First-principles data

## m-ZrO2, W on the Zr site (W_Zr), charge -1, spin 3/2, about C1 symmetry, nucleus: O with 2 Zr at 2.04 to 2.13 Å and 1 W at 2.12 Å, 2.12 Å from the atom with the most spin
DFT-HSE06 results
¹⁷O isotropic hyperfine coupling constant: 2.57 MHz
anisotropic ¹⁷O hyperfine coupling constant b (A∥ = a + 2b): 1.20 MHz
eQV_zz/h at the ¹⁷O nucleus: -2.22 MHz
EFG asymmetry parameter η: 0.35
local spin population from Voronoi analysis: 0.081 electrons
s-orbital spin population in the atom's PAW sphere: -0.001 electrons

## 3C-SiC (F-43m), B on Si's site next to interstitial H, 3C polytype, charge 0, C3v symmetry, atom: the defect's B, with 1 H and 3 C as neighbours
DFT-r2SCAN results
largest principal self-force constant with all other atoms frozen: 20.9 eV/Å²
self-force constant along the middle principal axis with the rest of the lattice frozen: 20.8 eV/Å²
minimum principal value of the onsite force-constant tensor Φ_ii (all other atoms clamped): 15.4 eV/Å²

## vacant O site near the boundary between a nitrided SiO2 film and the polar faces of the 4H polytype of SiC, 2.1 Å into the amorphous SiO2 from interface 1, the Si face, (0001), of 4H-SiC against nitrided SiO2, total charge 0, reaction: Si-Si + H2O → Si-OH + H-Si
r²SCAN+rVV10 results
remark: one path at one site in one model; not checked against measurements
E_a,fwd: 0.75 eV
activation energy for the reverse reaction, E_a,r: 2.60 eV
reaction energy ΔE_r (E_FS − E_IS): -1.86 eV

## amorphous In-Ga-Zn-O (In:Ga:Zn = 1:3:6), O atom (bonded to 1 Ga and 3 Zn at 1.86 to 2.11 Å), defect-free quenched configuration #8
r²SCAN with semicore states results
remark: such values missed their lab check; a learned potential made the glass
oxygen-17 quadrupolar coupling C_Q: -2.25 MHz

## Ge-I, vacancy-F pair (V_Ge–F_i), at the measured lattice, charge 0, spin 1/2, about Cs symmetry, nucleus: Ge with 3 Ge at 2.46 to 2.57 Å and 1 F at 2.82 Å, 3.75 Å from the atom with the most spin, mean of 2 alike
r²SCAN on HSE06 geometries results
remark: sensitive to the k-mesh; rough, as it's sensitive to the k-mesh; the isotropic part lacks core polarization
a_iso(⁷³Ge): -20.6 MHz
b(⁷³Ge) (hyperfine tensor with A∥ = a + 2b): 0.62 MHz

## amorphous SiO2 with 4.1 F per nm², etch step (*O)3SiF + Cl2(g) → (*O)2SiClF + *OCl (Cl2 breaking the Si-O back bond), at a site where one Si atom starts bonded to F at 1.56, O at 1.61, O at 1.62, O at 1.63 Å, 1.45 nm² cell
r²SCAN+rVV10 results
remark: one patch of a glass that a learned potential made; one site of one small amorphous model; the surface is metastable, as it has a lower form
change in zero-point energy from the adsorbed state to the transition state: -0.05 eV
zero-point energy correction to the transition-state energy, relative to the separated reactants: -0.03 eV
change in zero-point energy on adsorption, before reaction: 0.02 eV
ZPE(product) − ZPE(separated reactants): 0.00 eV

## In-Zn-O in the amorphous phase (In:Zn at. ratio 2:1), O atom (bonded to 1 In and 3 Zn at 1.97 to 2.22 Å), defect-free quenched configuration #4
r²SCAN with semicore states results
remark: such values missed their lab check; a learned potential made the glass; the sign means little, as η is near 1
oxygen-17 quadrupolar coupling C_Q: -1.88 MHz

## amorphous In-Ga-Zn oxide (In:Ga:Zn = 2:1:3), In atom (with a share of the trapped electrons; neighbours O at 2.25, 2.27, 2.31, 2.36 and 2.41 Å; nearest metal Zn at 3.03 Å; 1.91 Å from the defect) at an O vacancy (charge 0; the missing O was bonded to 3 In; nearest metals In at 1.9 Å, In at 2.0 Å, In at 2.6 Å, Ga at 2.7 Å and Ga at 3.2 Å)
LAK ΔSCF on r²SCAN geometries results
remark: not checked against measurements; a learned potential made the glass
In 3d core-level shift (CLS) from the mean In binding energy in the pristine film: -0.35 eV

## Si(111) surface with all other surface sites capped by H, reaction I* + H* → HI(g) (recombinative desorption) at two neighbouring top atoms (Ge-I and Ge-H), periodic surface cell, 1.15 nm²
r²SCAN+rVV10 results
remark: not checked against measurements
E_rxn to fully separated products: 2.81 eV

## tetragonal (P42/nmc) Hf0.75Zr0.25O2 with Ti on 6.25% of the cation sites, stress-free, one quasi-random Hf23Zr7Ti2O64 cell
r²SCAN+rVV10 results
average QTAIM atomic charge of Ti: 2.33 e
average QTAIM atomic charge of Hf: 2.74 e
average QTAIM atomic charge of Zr: 2.70 e
average QTAIM atomic charge of O: -1.35 e

## clean GaN(10-10), etch step (*N)2(*NH)GaF → the surface without it + GaF(g) (GaF leaving; once the site has reacted with 1 HF), supercell cross-section 0.99 nm²
HSE06-D3(BJ)//r²SCAN+rVV10 results
remark: not checked against measurements; a spin crossing wasn't calculated; it's only for a move to another site; the saddle may be that of another motion
E_a: 3.84 eV
backward barrier from the surface-bound products: 0.13 eV
effective activation energy E_a,eff (largest rise from any state to any subsequent state, desorption included): 7.00 eV

## the aqueous cleavage of the Ge-O bond of Ge(OH)3-OGe(OH)3 (a cluster model of GeO2) by H3PO4, 3 further explicit waters, etchant at 1 mol/L, associative path
ωB97M-V/C-PCM//B3LYP-D4 results
remark: this method missed its lab check
ΔG of the product complex vs. separated reactants (25 °C): 13.4 kJ mol⁻¹

## anatase (TiO2), Ni on the Ti site (Ni_Ti), charge -1, spin 1/2, about D2d symmetry, nucleus: Ni with 6 O at 1.85 to 1.99 Å, part of the defect and with the most spin
r²SCAN on HSE06 geometries results
remark: transition-metal guests' couplings missed their lab check; much of the isotropic part may be the PAW potential's error; the orbital term is left out, and may be large
⁶¹Ni isotropic hyperfine coupling constant a_iso: 66.0 MHz

## chlorine-passivated Si(100)-2×1 surface with a single Cl on every dimer atom, I atom (in I3Ti; bonded to Ti; one of 3 alike) of reacted TiI4 (split into ClI3Ti (with Cl from the slab, with no bond to the surface) and I (on Si)), θ = 0.85 nm⁻²
r²SCAN+rVV10 results
remark: other products may be lower
I–Ti bond length: 2.54 Å
z coordinate relative to the highest non-hydrogen atom of the slab without adsorbate: 6.4 Å

## monoclinic HfO2 (P21/c), Al on Hf's site next to Lu on Hf's site, charge -1, spin 1/2, about C1 symmetry, nucleus: O with 3 Hf at 2.04 to 2.13 Å, 4.92 Å from the atom with the most spin
r²SCAN on HSE06 geometries results
remark: this charge is never the stable one
local spin population from Voronoi analysis: 0.016 electrons

## interstitial F at the coincidence interface of B20 CoSi(001) with two sheets of graphene, one solute atom per 0.77 nm², matched at 4:15 surface cells, rotated by 15°, graphene strained by 0.8% and -3%
r²SCAN+rVV10 results
remark: not checked against measurements; an idealized interface, with no sites tried inside the graphene; r2SCAN probably overstates its magnetism; may not be fully relaxed; the host has moments that may be an artifact; the interface was relaxed in a higher electronic state
free-surface segregation energy from an interstitial site in bulk CoSi (negative if bound) (solute on the graphene fracture surface): -3.26 eV

## HF-induced Si–C bond scission in Si(OH)3–CH3 (low-k OSG cluster model) in water, microsolvated by 2 extra waters, 1 mol/L etchant, associative route
ωB97M-V/C-PCM//B3LYP-D4 results
remark: this method missed its lab check; the change with temperature is unreliable
decadic logarithm of the Eyring–Polanyi rate per bond in s⁻¹ at 80 °C with etchant at 1 mol dm⁻³: -14.2

## TiSi2O6 glass, one Cl2 molecule, at one cell's bottleneck, in a ring of 7 Si and 7 O atoms, centred 1.69 Å from the nearest atom of the undisturbed glass, closest contact Cl to O 2.75 Å, at the transition state
r²SCAN+rVV10 results
remark: a learned potential made the glass; for the intact gas, which may also react with the glass
q_Bader(molecule): -0.01 e
guest molecule bond length: 1.990 Å
maximum atomic displacement of the glass: 1.10 Å
glass deformation energy E_def: 0.90 eV

## TiSi2 (titanium silicide) (Fddd), isolated 1.24 nm thick (010) slab, a < b < c, 18 atomic layers thick, both surfaces Si-terminated and cut 0.72 Å above the next Ti layer, ordered O adlayer of 4.9 atoms/nm² on the top surface, transport along [10-1] at 300 K
PBEsol on rescaled r²SCAN geometries results
remark: not checked against measurements
ballistic-limit G/W: 6.58 G₀/nm
area-normalized ballistic conductance: 0.414 ×10¹⁵ S/m²
ratio of ballistic conductance per cross-sectional area to that of the bulk: 0.708
bulk-normalized conductivity (CRTA, same τ as bulk): 0.481
ballistic conductance normalized to the clean-film value in the same crystallographic direction: 0.899

## HfSiO4 (I41/amd), W on Si's site
DD-RSH-CAM results
shortest W–O bond length, q = +2: 1.73 Å
displacement of W from the lattice site in charge state +2: 0.00 Å
shortest W–O bond length, q = +1: 1.79 Å
displacement of W from the lattice site in charge state +1: 0.00 Å
shortest W–O bond length, q = 0: 1.83 Å
displacement of W from the lattice site in charge state 0: 0.04 Å

## O vacancy with 2 added H atoms near the amorphous Hf0.5Zr0.5O2/amorphous SiO2 interface, at a depth of 1.2 Å in amorphous Hf0.5Zr0.5O2 from interface 1
DFT-r2SCAN results
remark: one site in one model; this method missed its lab check
d(O-H), q = +2: 1.004 Å
harmonic O-H stretching-mode wavenumber (q = +2): 2947 cm^-1
anharmonic O-H stretch wavenumber, charge state +2: 2502 cm^-1
harmonic ν(O-D) at q = +2: 2145 cm^-1
anharmonic O-D LVM wavenumber, q = +2: 1918 cm^-1

## amorphous In-Ga-Zn-O (In:Ga:Zn = 1:3:2), O atom (bonded to 3 Ga; 2.80 Å from the defect) at an O vacancy (charge +2; the missing O was bonded to 2 Ga and 1 Zn; nearest metals Ga at 2.0 Å, Zn at 2.2 Å, Ga at 2.2 Å, Ga at 2.9 Å and Ga at 2.9 Å)
DFT-r2SCAN results
remark: such values missed their lab check; a learned potential made the glass
oxygen-17 quadrupolar coupling C_Q: 5.62 MHz
EFG asymmetry parameter η: 0.52

## AlSb (F-43m) with Te on 6.25% of the Sb sites (1.1×10²¹ cm⁻³), periodic array of neutral dopants, at the undoped r2SCAN+rVV10 lattice, no spin-orbit coupling
LAK on r²SCAN geometries results
remark: not checked against measurements
conduction band energy at the L point with respect to the CBM in the pristine host: 0.216 eV
doping-induced shift of the L valley relative to the conduction band edge: -0.038 eV
undoped-host Γ-valley offset E_Γ − E_c: 0.706 eV
change from undoped to doped in the band-edge-referenced energy of the conduction valley at k = 0: -0.118 eV

## Zr (P6_3/mmc), zinc impurity atoms dissolved
RPBE on r²SCAN geometries results
remark: the same calculation in r2SCAN missed its lab check; this route is in doubt
equilibrium activation enthalpy of interstitial diffusion, with its most stable site as the zero of energy: 2.20 eV

## dication [Ti(C2H8O7P2)(OH)2(H2O)2]²⁺ in water, octahedral, singlet, ligand bound by 2 phosphoryl O, protonated at alcohol O and phosphoryl O ×4; ligand, in any protonation state: 1-hydroxyethane-1,1-diphosphonate
ωB97M-V/SMD//B3LYP-D4 with no outer waters results
IAO partial charge of Ti: 1.51 e
IAO charge on the 1-hydroxyethane-1,1-diphosphonate ligand: 0.57 e
mean net charge per inner-sphere water molecule in the intrinsic atomic orbital basis: 0.21 e
average OH ligand charge (IAO): -0.25 e
highest IAO charge on any H atom: 0.460 e

## Si2N2O on Si(001), Si dangling bond (backed by three Si, a centre of the Pb family) with P in place of the Si near the interface, 0.9 Å into the Si from interface 1
HISS results
remark: one site in one model; not checked against measurements
passivation reaction energy (negative if exothermic) exchanging atoms with black P and Si (Fermi level at mid-gap of Si): -1.04 eV

## W(CO)6 on defective single-layer MoS2 (unsupported), with 1 in 16 S sites of the top S layer vacant, coverage 0.72 per nm², reacted: split into WC5O5 (unbound) and CO (on Mo), 1 W-C bond opened and 1 W-O bond formed
ωB97M-V//r²SCAN+rVV10 results
remark: not checked against measurements; other products may be lower
reactive adsorption energy from the gas (negative if exothermic): -0.72 eV

## ordered Hf0.5Zr0.5O2 (Pc), S on the O site (S_O), polar orthorhombic phase, Hf and Zr in alternate (001) planes, charge +3, spin 1/2, on the O site with 2 Hf and 1 Zr at a mean 2.11 Å, about C1 symmetry, nucleus: O with 1 S at 1.64 Å, 2 Hf at 2.22 to 2.31 Å and 1 Zr at 2.53 Å, 1.64 Å from the atom with the most spin
r²SCAN on HSE06 geometries results
remark: this charge is never the stable one; in a test radical the isotropic part was over 25% off the all-electron value
¹⁷O isotropic hyperfine coupling constant: -12.3 MHz
anisotropic ¹⁷O hyperfine coupling constant b (A∥ = a + 2b): -10.2 MHz

## unmodified rhodium (111), ordered monolayer of the thiol C6H5F9S (R-SH → RS* + ½ H2, R = 1H,1H,2H,2H-perfluorohexyl), molecular coverage 2.68 nm⁻², 1 per periodic cell
r²SCAN+rVV10 on rev-vdW-DF2 geometries results
remark: not checked against measurements
reaction energy per molecule relative to the uncoated surface and gas-phase molecules (negative = favorable): -2.70 eV
work function Φ of the uncoated substrate: 5.24 eV

## Al7BN8 (Cm), Mn interstitial (Mn_i), alloy with ordered site occupancies
r²SCAN with HSE06 band edges results
remark: a lower state may be missing; less sure for a partly filled d or f shell; the host's gap may be too narrow
ε(1+/2+) − E_v: 1.76 eV
E_c − ε(1+/2+): 3.32 eV
ε(1-/1+) − E_v: 3.45 eV
E_c − ε(1-/1+): 1.63 eV

## reactant complex of the gas-phase protolysis NiCl2 + (CH3)2NNH2 → Ni(CH3N(CH3)NH)Cl + HCl, multiplicity = 3
ωB97X-D3(BJ) results
H–Cl distance (bond formed in the reaction): 3.20 Å
H-Cl Mayer bond order (bond formed by the reaction): 0.00

## initially clean Cu(111) surface with S at a coverage of 18.2 × 10¹⁴ cm⁻², recoil ejection of S from the surface, primary knock-on atom S in the topmost position, 3 S–Cu bonds to the slab, directed along the normal toward vacuum, 0.66 nm² cell, 0 K
DFT-r2SCAN results
remark: this method missed its lab check on differences between elements' cohesive energies
unrelaxed removal energy of neutral S (all atoms fixed): 4.68 eV